{"compound": "Cu3Pt", "space_group": "Pm-3m", "method": "DFT (PBE)", "crystallographic density Dx [g cm⁻³]": 12.34, "average nearest-neighbour interatomic distance [angstrom]": 2.637, "lattice constant a [angstrom]": 3.730, "average distance from Pt to its 12 nearest neighbors [angstrom]": 2.637, "average distance from Cu to its 12 nearest neighbors [angstrom]": 2.637, "experimental value": "a = 3.68 Å (cP4)"}
{"compound": "Al₂PCl", "space_group": "Pmn2₁", "method": "RPBE+D3", "formation enthalpy [eV/atom]": -0.6}
{"compound": "magnesium telluride", "system": "slab cut parallel to the (101̄0) plane, approx. thickness 12 Å, S instead of the outermost Te", "method": "PBE+D3+SOC", "ionization potential [eV]": 5.4}
{"compound": "lithium zinc thiophosphate(100)", "space_group": "I4̄", "system": "film thickness 8.6 Å", "method": "DFT (PBEsol)", "γ_surf [J/m^2]": 0.3}
{"compound": "hexagonal LiO", "space_group": "P63/mmc", "system": "(11-20) surface, 6.3 Å film", "method": "DFT (PBE)", "CBM depth below vacuum [eV]": 2.1}
{"compound": "Sc₂InAlN₄", "space_group": "C2/m", "method": "DFT (PBE)", "minimum optical phonon frequency ω_min at the Γ point (imaginary modes negative) [cm^-1]": 143.2, "mean high-frequency relative permittivity": 8.455, "n∞ (orientational average)": 2.908}
{"compound": "sodium ferrite", "space_group": "C2/m", "method": "DFT (r2SCAN)", "maximum site-projected spin moment [Bohr magnetons]": 4.075, "experimental value": "NaFeO2 (β, Pna21): ordered moment = 4.2 μB (for Fe, 290 K)"}
{"compound": "AgCu(112̄0)", "space_group": "P3m1", "system": "film thickness 6.9 Å", "method": "DFT (r2SCAN)", "DOS near EF (about ±0.2 eV) [states/eV per atom]": 0.268}
{"compound": "NaBiTe₂(112̄0)", "space_group": "R3m", "system": "film thickness 7.9 Å", "method": "PET-OMAD-S (machine-learned potential)", "γ_surf [J/m^2]": 0.2}
{"compound": "Si₃Ge₃N₈", "space_group": "R3̄m", "method": "DFT (PBE)", "static εr": 15}
{"compound": "TaSi₅Ge₆", "space_group": "P4̄m2", "system": "neutral tantalum self-interstitial, periodic cell with 24 atoms", "method": "DFT (LDA)", "DOS near EF (about ±0.4 eV) [states/eV per atom]": 0.376}
{"compound": "LiSi₂N₃(110)", "space_group": "Cmc2₁", "system": "film thickness 13.7 Å", "method": "HSE06@PBE", "ionization potential [eV]": 6.4}
{"compound": "Rb₅H₄Cl(001)", "space_group": "I4/mmm", "system": "film thickness 6.2 Å", "method": "DFT (r2SCAN)", "CBM depth below vacuum [eV]": 0.4}
{"compound": "A15 trichromium silicide", "method": "DFT (LDA)", "DOS near EF (about ±0.4 eV) [states/eV per atom]": 0.672}
{"compound": "alpha-elemental bismuth", "method": "optB88-vdW", "remark": "doubtful", "DOS near EF (about ±0.2 eV) [states/eV per atom]": 0.074}
{"compound": "boron nitride", "space_group": "P6̄m2", "system": "freestanding sheet, number of layers: 2", "method": "DFT (PBEsol)", "remark": "doubtful", "CBM depth below vacuum [eV]": 1.6, "experimental value": "BN (cubic, F-43m): electron affinity = -0.3 eV"}
{"compound": "nickel(II) metaphosphate", "space_group": "C2/c", "system": "neutral nickel vacancy (site 2 of 2), periodic cell with 36 atoms", "method": "LDA+U", "net magnetic moment of the simulation cell (spin only) [Bohr magnetons]": 6, "maximum site-projected spin moment [Bohr magnetons]": 1.873}
{"compound": "LiSbTe₂", "space_group": "P4̄2₁m", "system": "bromine at the tellurium position, substitution level 1/16", "method": "PET-OMat-S (machine-learned potential)", "ΔE_sub [eV]": -1.0}
{"compound": "Pt₂GeSi", "space_group": "Pmn2₁", "method": "DFT (PBEsol)", "lattice constant a [angstrom]": 3.616, "unit-cell parameter b [angstrom]": 5.728, "c lattice constant [angstrom]": 6.001}
{"compound": "GaAl₂P₂As(010)", "space_group": "Imm2", "system": "film thickness 11.7 Å", "method": "HSE06@PBE", "calculated smallest direct gap [eV]": 2.321}
{"compound": "In₂Ga₃AlSb₅As", "space_group": "Cm", "method": "DFT (r2SCAN)", "crystallographic density Dx [g cm⁻³]": 5.324, "average nearest-neighbour interatomic distance [angstrom]": 2.629, "lattice constant a [angstrom]": 22.72, "unit-cell parameter b [angstrom]": 4.372, "c lattice constant [angstrom]": 7.219, "lattice angle β of the conventional cell [degrees]": 90.02}
{"compound": "TlAlPAs", "space_group": "P3m1", "system": "tin at the arsenic position (next to 1 Al and 3 Tl), x_Sn = 12.5%", "method": "PBE+D3(BJ)", "remark": "doubtful: the moment doesn't fit the electron count, so bands are partly filled on this k-mesh", "net magnetic moment of the simulation cell (spin only) [Bohr magnetons]": 0.663, "maximum site-projected spin moment [Bohr magnetons]": 0.195}
{"compound": "rock-salt NaCl(110)", "space_group": "Fm3̄m", "system": "film thickness 4.0 Å", "method": "DFT (PBE)", "CBM depth below vacuum [eV]": 2.1, "experimental value": "NaCl (rock salt, Fm-3m): electron affinity = 0.5 eV (single crystal, from lowering of Na work function at Na colloids in NaCl, photoconductivity versus photoemission threshold)"}
{"compound": "MoSeTe", "space_group": "P3̄m1", "system": "freestanding sheet, number of layers: 3", "method": "revTPSS", "remark": "doubtful", "CBM depth below vacuum [eV]": 4.5}
{"compound": "caesium hexafluorosilicate(110)", "space_group": "Fm3̄m", "system": "film thickness 9.4 Å", "method": "DFT (LDA)", "remark": "doubtful: it includes the strain energy of another functional's geometry", "γ_surf [J/m^2]": 0.2}
{"compound": "Ba₃ZrSn₂O₉", "space_group": "P3̄m1", "system": "neutral barium vacancy (site 2 of 2), 45-atom simulation cell, with respect to the elemental phases", "method": "AM05", "remark": "doubtful: it includes the strain energy of another functional's geometry", "ΔEf [eV]": 9.1}
{"compound": "PtPdS₄", "space_group": "P2/m", "method": "DFT (PBE)", "DOS near EF (about ±0.2 eV) [states/eV per atom]": 0.207}
{"compound": "PdGa₅", "space_group": "I4/mcm", "system": "neutral palladium antisite on the gallium site (9-fold site), periodic cell with 48 atoms", "method": "DFT (LDA)", "DOS near EF (about ±0.4 eV) [states/eV per atom]": 0.292}
{"compound": "PrCoMnSi2", "space_group": "I-4m2", "method": "DFT (PBEsol)", "mean atomic volume [Å³ per atom]": 15}
{"compound": "Mo₃InSe₃", "space_group": "P6₃/m", "method": "HSE03", "remark": "doubtful: the step to a band edge, which was taken from another method's bands, may not hold here", "calculated energy of the lowest unoccupied state relative to the highest occupied state [eV]": 0.000}
{"compound": "Nb₃CP₂", "space_group": "R32", "system": "neutral oxygen in an interstitial position, periodic cell with 24 atoms", "method": "DFT (PBE)", "DOS near EF (about ±0.4 eV) [states/eV per atom]": 0.466}
{"compound": "W₂MoS₃Se₃", "space_group": "Cm", "system": "freestanding sheet, number of layers: 1", "method": "GLLB-SC", "hole effective mass (harmonic mean over directions) [m_0]": 0.494}